tetragonal PtRu$_2$W [P4/mmm] by DFT (PBEsol) -> formation energy from the elements -0.18 eV per atom
tetragonal Pb$_5$SSe$_2$Te$_2$ [I4mm] by r2SCAN meta-GGA -> formation energy from the elements -0.58 eV per atom
tetragonal Al$_5$RhLa [P4/mmm] by DFT (PBEsol) -> formation energy from the elements -0.56 eV per atom
cubic MgSc$_3$O [Pm$\bar{3}$m] by vdW-DF-C09 -> formation energy from the elements -1.39 eV per atom
ZrFe4Au [F-43m] by BEEF-vdW -> formation energy from the elements -0.17 eV per atom
Pb2Sn2SSe3 [Pmm2] by BEEF-vdW -> formation energy from the elements -0.52 eV per atom
Zr3O [P6322] by r2SCAN+rVV10 -> formation energy from the elements -1.56 eV per atom
monoclinic HgSn$_3$Pb$_2$S$_6$ [Cm] by DFT (PBEsol) -> formation energy from the elements -0.43 eV per atom
InAl2NAs2 [P3m1] by DFT (PBEsol) -> formation energy from the elements -0.31 eV per atom
tetragonal NbTa$_2$Si$_2$ [P4/mbm] by HSE06 hybrid DFT -> formation energy from the elements -0.69 eV per atom
WMoRu3Ir3 [Amm2] by DFT (PBEsol) -> formation energy from the elements -0.28 eV per atom
trigonal Sc$_3$Sb$_2$Te [P$\bar{3}$m1] by HSE06 hybrid DFT -> formation energy from the elements -1.21 eV per atom
In4BAs4Sb [R3m] by DFT (PBEsol) -> formation energy from the elements 0.11 eV per atom
hexagonal Al$_3$Cu$_2$PtZr$_3$ [P$\bar{6}$2m] by MACE-MPA-0 (machine-learned potential) -> formation energy from the elements -0.65 eV per atom
tetragonal InScYb$_2$O [P4/mmm] by DFT (PBEsol) -> formation energy from the elements -1.51 eV per atom
CdSiP2 [I-42d] by DFT-LDA -> formation energy from the elements -0.22 eV per atom; vs lab value: formation enthalpy = -108.8 kJ/mol
tetragonal PdMoZr$_2$ [P4/mmm] by BEEF-vdW -> formation energy from the elements -0.40 eV per atom
trigonal Sn$_4$SiS$_4$Se$_6$ [P3m1] by r2SCAN+D3(BJ) -> formation energy from the elements -0.45 eV per atom
trigonal Cu$_3$RbTeSe [P3m1] by r2SCAN meta-GGA -> formation energy from the elements -0.41 eV per atom
trigonal Zn$_2$MgS$_3$ [P31m] by DFT (PBEsol) -> formation energy from the elements -1.02 eV per atom
VNi5 [C2/m] by DFT (PBEsol) -> formation energy from the elements -0.18 eV per atom
hexagonal LuCsS$_2$ [P6$_3$/mmc] by rMS-RPBEl -> formation energy from the elements -1.75 eV per atom
tetragonal NiPtSi$_2$ [P4mm] by SevenNet-l3i5 (machine-learned potential) (remark: doubtful: it relaxed to a cell whose proportions differ from the given one's by over 8%) -> formation energy from the elements -0.50 eV per atom
orthorhombic MoTiSi$_2$ [Pmm2] by DFT-LDA (remark: doubtful: it includes the strain energy of another functional's geometry) -> formation energy from the elements -0.46 eV per atom